DFT results

DLPNO-CCSD(T)/CBS//B3LYP-D4 plus ωB97M-V/SMD solvation run on aqueous cleavage of the Si-H bond of Si(OSiH3)(SiH3)(OH)-H (a cluster model of silicon with oxygen) by water, 3 additional explicit water molecules, pure water, associative mechanism (remark: this method missed its lab check; the change with temperature is unreliable) finished: log10 of the Eyring rate constant per bond (s⁻¹) in pure water at 80 °C = -3.9, log10 of the Eyring rate constant per bond (s⁻¹) in pure water at 160 °C = -2.4
transition-state theory on r²SCAN+rVV10 run on bare Cu(111), reaction Hf(NMe2)4 → C8H23HfN4* + H* (by C-H scission; Hf(NMe2)4 = tetrakis(dimethylamido)hafnium) at a full inhibitor layer of hexafluoroacetylacetone (enol) (bound by Hhfac → C5HO2F6* + ½ H2; 2.7 per nm²), less one molecule per cell,, 1.48 nm² cell, gas at 10 Pa (remark: not checked against measurements; an unconfirmed saddle; the inhibitors move aside, over an unknown barrier; with estimated vibrations) finished: activation energy of the reaction from the adsorbed state, from the local Arrhenius slope at 250 °C = 0.51 eV, log10 of the prefactor of the reaction from the adsorbed state in s⁻¹ at 250 °C = 9.9, log10 of the rate constant from the adsorbed state in s⁻¹ at 250 °C = 5.0, log10 of the probability of reaction per gas-surface collision at 250 °C = -4.0
HSE06-D3(BJ)//r²SCAN+rVV10 run on clean Y2O3(111) slab with the bixbyite structure, reaction Y* + Ga(CH3)3(g) → [1 Ga in Y's place]* + Y(CH3)3(g) at a top Y atom (originally bonded to 5 O), lateral cell area of 1.94 nm² (remark: not checked against measurements) finished: conversion-step reaction energy (negative = exothermic) = 5.83 eV
PBEsol + Kubo-Greenwood run on structurally amorphous Mo80O20, rapidly cooled from the melt, vibrations excluded (remark: the same calculation in r2SCAN missed its lab check on glasses; a learned potential made the glass) finished: residual resistivity = 135 μΩ·cm